DFT results

| formula | symmetry | case | theory | remark | result |
|---|---|---|---|---|---|
| Sb<sub>2</sub>STe<sub>2</sub> | R3m, no. 160 | - | SevenNet-l3i5+D3(BJ) (machine-learned potential) | - | bulk elastic modulus 50 GPa |
| Al2SeS | P3m1 | sheet, 4 layers | PBE+D3(BJ) | - | cleavage energy 0.30 J/m² |
| Cs<sub>3</sub>KPt<sub>2</sub>C<sub>4</sub> | P3m1, no. 156 | - | GGA-PBE | doubtful | directionally averaged hole effective mass (harmonic mean) 0.386 m_0 |
| Al<sub>2</sub>NP | R-3m, no. 166 | (11-20) face, t<sub>film</sub> = 4.7 Å | r2SCAN meta-GGA | - | near-Fermi-level density of states (DOS, window half-width ≈ 0.2 eV) 0.258 states/eV per atom |